{"formula": "rhombohedral F6InRh", "sg": "No. 148", "xc": "r2SCAN", "remark": "without LO-TO splitting", "highest optical phonon frequency at Γ [1/cm]": 603}